DFT results

* ruthenium phosphide Ru2P (Pnma): rev-vdW-DF2 (remark: has imaginary modes) minimum P-Ru distance 2.273 Å, d_min(Ru-Ru) 2.729 Å
* RuAl (Pm-3m), P trapped at a vacancy of Al, P next to 8 Ru and 6 Al: r2SCAN meta-GGA minimum P-Ru distance 2.48 Å, minimum P-Al distance 3.07 Å, d(P–V_Al) with the vacancy at the nearest ideal Al site 0.00 Å
* P at the symmetric tilt GB in hcp Ru with boundary plane (10-12) and tilt axis [1-210], replacing Ru, 2.92 solute atoms per nm²: r2SCAN meta-GGA minimum P-Ru distance 2.47 Å, P solute Bader net charge -0.31 e, grain boundary expansion relative to the clean boundary, measured along the boundary normal -0.10 Å